{"compound": "clean W(110)", "system": "one impact of a neutral 25 eV Ne atom, incident along the normal, on a line that passes 0.87 Å from W at the top and 0.84 Å from W 2.1 Å below the top, slab at 0 K", "method": "r2SCAN molecular dynamics", "remark": "one trajectory, not a mean", "kinetic energy of the retained atoms at the end of the 252 fs run [eV]": 2.53, "change in potential energy ΔU at the end of the trajectory, t = 252 fs [eV]": 2.69, "energy transferred to the surrounding solid, modelled by damping, over the full 252 fs trajectory [eV]": 0.92}